Computed values

With RPBE//rev-vdW-DF2, we obtain for Ru(EtCp)2 adsorbed on Ru(0001) precovered with 7.5 NH per nm² (surface cell area 1.59 nm²) (remark: the same calculation in rev-vdW-DF2 missed its lab check on clean surfaces) an adsorption energy E_ads (negative = bound) of 0.43 eV.

Calculations on the initial uptake of tricarbonyl(trimethylenemethane)ruthenium after the inhibitor acetylacetone (enol) (100 Pa; a full layer wherever it stays) on bare Ru(0001) versus β-Si3N4(0001) with 6.0 OH and 6.0 NH per nm² (precursor at 10 Pa) with transition-state theory on rev-vdW-DF2//r²SCAN+rVV10 (no better than guessing on published processes) (remark: this method missed its lab check on sticking probabilities; first steps on ideal surfaces, not a film's selectivity; the limits are for a further step that takes 1 s or no time; the slab has a lower form; this approach missed its lab check on selectivity; uptake on Ru(0001) is rough; uptake on hydroxylated Si3N4 may be too low) yield a lower bound on log₁₀(r_Ru(0001)/r_Si3N4) for hydroxylated Si3N4 at 250 °C of 2.8, a lower bound on log₁₀(r_Ru(0001)/r_Si3N4) for hydroxylated Si3N4 at 350 °C of 2.3, an upper bound on log10 of the Ru(0001):hydroxylated Si3N4 uptake-rate ratio at 250 °C of 5.2 and an upper bound on log10 of the Ru(0001):hydroxylated Si3N4 uptake-rate ratio at 350 °C of 5.3.

Calculations on a N-on-O substitution next to a N-on-O substitution in anatase titania (I41/amd) (charge +2, atom: O with 3 Ti at 1.87 to 1.96 Å, 2.8 Å from the defect) with r2SCAN yield a net Bader charge on O in the ground state of -1.17 e and a defect-induced change in the Bader charge on oxygen of -0.01 e.

With harmonic transition-state theory on rev-vdW-DF2, we obtain for CH3CH* → CH3C* + H* on the Mo/Si-terminated (110) surface of tetragonal MoSi2 (remark: this method missed its lab check on barriers) a 200 °C forward rate constant, log10(k/s⁻¹) of 12.4, a 300 °C forward rate constant, log10(k/s⁻¹) of 12.6, a 400 °C forward rate constant, log10(k/s⁻¹) of 12.7 and a 300 °C reverse rate constant per site at unit coverages, log10(k/s⁻¹) of 6.6.